First-principles data

Task: estimate the r2SCAN+rVV10 result for a zero-bias MIM junction of FE Hf0.5Zr0.5O2(111) (Pca2_1) with Ru(0001) on both sides (6 cation planes thick, ordered alloy, hcp Ru strained to fit the film, abrupt single-domain model, polarization counted from cubic fluorite, polarized from bottom to top, with one added H atom in the bottom electrode, one per 45 Å², neutral cell) (remark: not checked against measurements).
Answer: distance from the added H to the nearest Ru (after relaxation) 1.81 Å